First-principles data

HSE06 predicts that LuTaSe4 (P2/c) (-1% uniaxial strain along [010]) has a calculated E<sub>g</sub>^dir of 1.230 eV, an E(ε) − E(0) of 0.473 meV/atom and a tension-positive uniaxial stress of -0.636 GPa. HSE06+D3(BJ) gives Al<sub>3</sub>InSe<sub>8</sub> (Cm) a calculated E<sub>g</sub> of 1.18 eV. r2SCAN+D3(BJ) gives ZrTi<sub>2</sub>S<sub>5</sub>Se (P3m1) a volume per atom of 20.8 Å³/atom. PBEsol gives AgCaAsO<sub>4</sub> (I-4) (remark: without LO-TO splitting) a highest-frequency Γ mode without LO–TO splitting of 797 cm⁻¹.